Calculated properties

* amorphous In-Ga-Zn oxide (In:Ga:Zn = 10:1:1), O atom (bonded to 3 In at 2.09 to 2.21 Å), defect-free, quenched sample 1: r2SCAN (remark: such values missed their lab check; a learned potential made the glass) C_Q (e²qQ/h) of ¹⁷O 4.21 MHz, η (EFG) 0.47
* Ir(Mo) Σ11 (113)/[1-10] symmetric tilt grain boundary, fcc Ir host with Mo at the boundary, substituting on the most compressed Ir site, one solute atom per 0.86 nm²: r2SCAN (remark: this method missed its lab check) ΔE_seg (bulk Ir substitutional reference, negative = exothermic segregation) 0.05 eV
* a-InGaZnO (In:Ga:Zn = 4:2:3), O atom (bonded to 1 Ga and 2 Zn at 1.89 to 1.97 Å), defect-free, quenched sample 3: HSE06 on r2SCAN geometries (remark: such values missed their lab check; a learned potential made the glass; the sign means little, as η is near 1) C_Q (e²qQ/h) of ¹⁷O 3.37 MHz
* pristine MgO(100), O atom (bonded to H and C) of intact adsorbed acetic acid, coverage 0.71 per nm²: r2SCAN ΔSCF on r2SCAN+rVV10 geometries (remark: at best metastable, as a reacted form is lower; less sure, as electrons probably drifted into a level that the hole pulls down) binding energy Eb of the oxygen 1s level with respect to the vacuum level of the surface without adsorbates (calibrated to one measured line) 540.00 eV, O 1s binding energy shift relative to the substrate peak 6.13 eV, final-state contribution to the O 1s core-level shift relative to the substrate peak 1.33 eV
* the gas-phase ion-pair formation e⁻ + MoBr2(CO)3 → MoBr(CO)3⁺ + Br⁻ + e⁻: B2GP-PLYP-D3(BJ)//ωB97X-D3(BJ) (remark: not checked against measurements; a ground state's spin is unsure) thermochemical threshold at 0 K 7.84 eV
* tantalum nitride (TaN) in No. 187, WC-type structure, in compression along [0001], other stresses relaxed: r2SCAN (remark: not checked against measurements; approximate; only a few wavevectors were tested) ideal strength (true stress, limited by phonon instability) 269.8 GPa, compressive engineering strain at first instability 20.0 %
* germanium (Ge) in No. 227, slip by 1/6[11-2] on (111), in the glide set, with 10×10²⁰ free holes per cm³: LDA on r2SCAN geometries (remark: not checked against measurements) γus (normal relaxation only) 1373 mJ/m², generalised stacking fault energy at complete slip, with relaxation restricted to the normal direction 66.3 mJ/m²
* polar Pca2₁ HfO2 containing Sr on 3.12% of cation sites together with compensating O-site vacancies on 1.56% of O sites, (111) film at -1% biaxial strain, one quasi-random Hf31SrO63 cell: r2SCAN+rVV10 Bader charge of Sr (average) 1.59 e, Bader charge of Hf (average) 2.72 e, Bader charge of O (average) -1.36 e